YCrO<sub>3</sub> (R-3c) / rVV10+U (remark: not the ground state) / largest local magnetic moment (spin contribution) 2.717 μ_B; vs measured: YCrO3 (orthorhombic perovskite, Pnma): ordered moment = 3 μB (for Cr, neutron diffraction)
NiPtBr6 (R-3) / r²SCAN (remark: not the ground state) / largest local magnetic moment (spin contribution) 1.473 μ_B
NiC<sub>2</sub>N<sub>2</sub>SeS (Cm), +3% uniaxial strain along [010] / rVV10 / largest local magnetic moment (spin contribution) 1.304 μ_B / strain energy 1.568 meV atom⁻¹ / applied uniaxial stress (σ > 0 for tension) 0.977 GPa
YTiBr6 (R3) / r²SCAN / largest local magnetic moment (spin contribution) 0.924 μ_B
Fr<sub>2</sub>MnI<sub>2</sub>Cl<sub>4</sub> (I4/mmm) / PBEsol / largest local magnetic moment (spin contribution) 2.907 μ_B
TaV<sub>2</sub>MoO<sub>6</sub> (R3), at 7.5 GPa / r²SCAN+rVV10 (remark: doubtful) / largest local magnetic moment (spin contribution) 1.995 μ_B
Ca<sub>2</sub>Mn<sub>4</sub>N<sub>2</sub>AsP (Amm2) / HSE06 (remark: not the ground state) / largest local magnetic moment (spin contribution) 2.926 μ_B
SrInFeF6 (P3m1), on the lattice of BaInFeF6 / r²SCAN+rVV10 / largest local magnetic moment (spin contribution) 4.140 μ_B
HfV<sub>2</sub>MoO<sub>6</sub> (R3) / MS-PBEl / largest local magnetic moment (spin contribution) 2.005 μ_B
MnPtO<sub>4</sub> (P-1) / HSE06 / largest local magnetic moment (spin contribution) 2.858 μ_B
Ba<sub>2</sub>RuAlO<sub>6</sub> (Fm-3m) / HSE06 (remark: not the ground state) / largest local magnetic moment (spin contribution) 1.771 μ_B
CaMn2NAs (Cmcm) / PBEsol / largest local magnetic moment (spin contribution) 1.744 μ_B